1. Cu2MoTe4 (space group I-42m): rev-vdW-DF2 (remark: doubtful: the gap is so narrow that the bands may be inverted) CBM effective mass 0.59 m₀
2. SrCa2Ga4 (space group Immm): vdW-DF2 enthalpy of formation -0.54 eV/atom
3. Y3ScGeBiTe2 (space group Pm): HSE06 V/N 27.9 A^3/atom
4. OsCuO3 (space group R-3): PET-OMat-S (machine-learned potential) (remark: doubtful: it relaxed to a cell whose proportions differ from the given one's by over 8%) lowest ω_opt(Γ) (< 0 if imaginary) -103.3 cm⁻¹
5. Ag2InSeS2 (space group Cc), (001) in-plane biaxial strain of +2%: WC (remark: doubtful: the average over energy may be far from the value at the Fermi level itself, and can even change the other way) near-Fermi-level density of states (DOS, window half-width ≈ 0.4 eV) 0.489 states/eV per atom
6. CdBH5 (space group C2/c): HSE06 CBM effective mass 0.60 m₀
7. V4Rh4As3P (space group Pm): HSE06 (remark: doubtful) V/N 14.4 A^3/atom
8. HfV2SiC4 (space group P3m1): PET-OMAD-S (machine-learned potential) V/N 11.9 A^3/atom
9. Ta4V6SnSi (space group P-3m1): LDA near-Fermi-level density of states (DOS, window half-width ≈ 0.4 eV) 1.074 states/eV per atom
10. Mg3SeTe2 (space group I-4m2): PBEsol calculated E_g 2.08 eV
11. Ta8Co3NiAl12 (space group R-3m), at 2.5 GPa: TASK near-Fermi-level density of states (DOS, window half-width ≈ 0.4 eV) 0.658 states/eV per atom
12. In2Ga2NAs3 (space group P3m1): r²SCAN V/N 22.6 A^3/atom
13. V4FeSe4 (space group I4/m): r²SCAN (remark: doubtful) V/N 16.9 A^3/atom
14. RaAg2SiSe4 (space group I222): mBEEF (remark: doubtful: it includes the strain energy of another functional's geometry) enthalpy of formation -0.86 eV/atom
15. ordered NiSi0.5Ge0.5 (space group Fm-3m), under 12 GPa: optB88-vdW near-Fermi-level density of states (DOS, window half-width ≈ 0.2 eV) 0.387 states/eV per atom, average electron speed at the Fermi level 6.551 10⁵ m/s
16. V2Ni3 (space group Cmcm): WC magnetic moment per atom 0.23 Bohr magnetons per atom